Computed values

formula & functional & remark & result \\
\hline
single Cu adatom on monolayer WSe₂ & r²SCAN+rVV10 & this method missed its lab check on barriers & lowest-barrier direction's hop activation energy 0.242 eV \\
individual aluminum atom adsorbed on Si(111) whose outermost atoms are each terminated by one hydrogen atom & r²SCAN+rVV10 & this method missed its lab check on barriers; the adatom is only metastable, as it can react with the surface; may depend on the cell and k-mesh & lowest-barrier direction's hop activation energy 0.053 eV \\
single Ir atom adsorbed on the W(110) surface at a biaxial tensile strain of 3% & DFT-PBEsol & not checked against measurements & lowest-barrier direction's hop activation energy 0.880 eV \\
single potassium atom on the (100) face of copper & r²SCAN+rVV10 & this method missed its lab check on barriers & lowest-barrier direction's hop activation energy 0.032 eV \\
Ru/Au(2 ML)/Ru(0001) with the overlayer pseudomorphic, single adatom & DFT-PBEsol & not checked against measurements; the adatom is metastable, as it's lower once it enters or rearranges the surface; the added element's arrangement is assumed & lowest-barrier direction's hop activation energy 0.300 eV \\
a single P adatom on Ni(111) & r²SCAN+rVV10 & this method missed its lab check on barriers & lowest-barrier direction's hop activation energy 0.194 eV \\
single tungsten adatom on Mo(110) whose surface layer is a quarter Al & r²SCAN+rVV10 & not checked against measurements; the added element's arrangement is assumed & lowest-barrier direction's hop activation energy 1.571 eV \\
single Si adatom on monolayer MoS₂ & r²SCAN+rVV10 & this method missed its lab check on barriers; assumes that the spin changes freely along the path; functionals disagree on its spin & lowest-barrier direction's hop activation energy 0.236 eV \\
a single Ru adatom on one layer of pseudomorphic Nb on Ta(110) & r²SCAN+rVV10 & not checked against measurements; the added element's arrangement is assumed & lowest-barrier direction's hop activation energy 0.510 eV \\
Ir/Pt(2 ML)/Ir(111) with the overlayer pseudomorphic, single adatom & DFT-PBEsol & not checked against measurements; functionals disagree on its spin; the added element's arrangement is assumed & lowest-barrier direction's hop activation energy 0.243 eV \\
a single Pt adatom on Pt(100) & DFT-PBEsol & the same calculation in r2SCAN+rVV10 missed its lab check on barriers & lowest-barrier direction's hop activation energy 1.169 eV; energy barrier for the exchange mechanism with a surface atom 0.460 eV \\
single copper atom on the (111) face of rhodium & RPBE & the same calculation in r2SCAN+rVV10 missed its lab check on barriers & lowest-barrier direction's hop activation energy 0.101 eV \\
one Al adatom on Al(111) with substitutional Ta at x = 0.25 in the first atomic layer & r²SCAN+rVV10 & not checked against measurements; the added element's arrangement is assumed & lowest-barrier direction's hop activation energy 0.365 eV; energy barrier for the exchange mechanism with a surface atom 0.546 eV \\